DFT results

At the rVV10 level, HfTiSe4 (C2/c) shows a bulk modulus of 36 GPa.
According to PET-OMAD-S (machine-learned potential), cubic Hf₃TaN (Pm-3m) has a bulk modulus of 157 GPa.